Task: estimate the DFT-r2SCAN result for cubic perovskite BaNbO3 in Pm-3m.
Answer: DOS near EF (about ±0.2 eV) 0.251 states/eV per atom, Hill shear modulus 96.87 GPa, Young's modulus (Voigt–Reuss–Hill average) 247.5 GPa, single-crystal elastic constant C11 340.1 GPa, single-crystal elastic constant C12 107.9 GPa and single-crystal elastic constant C44 85.80 GPa

Q: What does PW91 give for monoclinic NiCu in C2/m, #12?
A: The DOS near EF (about ±0.2 eV) is 1.084 states/eV per atom, the average vF is 2.376 10⁵ m/s, the spin polarization around the Fermi energy is -42.41 % and the maximum local spin moment is 0.221 μ_B.

Task: estimate the DFT-r2SCAN result for tetragonal Sr2TiMoO6 in I4/m, #87.
Answer: DOS near EF (about ±0.2 eV) 0.318 states/eV per atom, spin polarization around the Fermi energy 68.80 % and maximum local spin moment 0.895 μ_B

Q: What does DFT-PBE give for FePt2 in I4/mmm?
A: The DOS near EF (about ±0.2 eV) is 0.707 states/eV per atom, the average vF is 5.207 10⁵ m/s, the spin polarization around the Fermi energy is -31.23 % and the maximum local spin moment is 3.008 μ_B.

Q: What does DFT (LDA) give for cubic TiMo in Pm-3m, #221?
A: The DOS near EF (about ±0.2 eV) is 1.741 states/eV per atom and the average vF is 4.225 10⁵ m/s.

Task: estimate the DFT-PBEsol result for Ru3Ir in Pmm2 (-0.75% biaxial strain in the (010) plane).
Answer: DOS near EF (about ±0.2 eV) 0.783 states/eV per atom, average vF 5.994 10⁵ m/s, energy relative to the unstrained structure 3.830 meV per atom and average of the two in-plane principal stresses (tension taken as positive) -6.059 GPa

Task: estimate the DFT-r2SCAN result for VWCN in R3m (-2% uniaxial strain along [0001]).
Answer: DOS near EF (about ±0.2 eV) 0.440 states/eV per atom, average vF 4.497 10⁵ m/s, energy relative to the unstrained structure 4.752 meV per atom and uniaxial stress (tension positive) -7.618 GPa

Q: What does DFT (LDA) give for a sheet of MoReS4 (-1.6% biaxial strain in its plane)?
A: The DOS near EF (about ±0.2 eV) is 0.452 states/eV per atom, the energy relative to the unstrained structure is 5.820 meV per atom and the mean normal membrane stress (tension positive) is -2.226 N/m.

Task: estimate the DFT-PBE result for orthorhombic AuCuSn2 in Imm2, #44 (-1.5% biaxial strain in the (100) plane) (remark: doubtful: the k-mesh, or the interpolation on it, may be too coarse).
Answer: DOS near EF (about ±0.2 eV) 0.342 states/eV per atom

Q: What does DFT-PBEsol give for Sr2BiTaO6 in P4/mmm?
A: The DOS near EF (about ±0.2 eV) is 0.111 states/eV per atom.

Q: What does TPSS give for hexagonal Ti3Co3GeSi2 in P-6, #174?
A: The DOS near EF (about ±0.2 eV) is 0.757 states/eV per atom.

Q: What does DFT (LDA) give for monoclinic Co2Ag3Al in P2/m, #10 (on the lattice of Co2Ag3Cu)?
A: The DOS near EF (about ±0.2 eV) is 1.023 states/eV per atom, the spin polarization around the Fermi energy is -65.90 % and the maximum local spin moment is 1.312 μ_B.